Computed values

Li2AlCoO4 (P2/m); HSE06 hybrid DFT; mean distance from the Co site to its 6 nearest neighbours: 1.913 Å
Ba3CoO6 (C2/m); r2SCAN meta-GGA; mean distance from the Co site to its 6 nearest neighbours: 1.841 Å
CoInO4 (P21/c); r2SCAN meta-GGA; mean distance from the Co site to its 6 nearest neighbours: 1.852 Å
CoWF6 (R-3), constrained to the MnWF6 lattice; DFT (PBEsol) (remark: doubtful); mean distance from the Co site to its 6 nearest neighbours: 2.049 Å
CoAsS4 (C2/m); r2SCAN+rVV10; mean distance from the Co site to its 6 nearest neighbours: 2.259 Å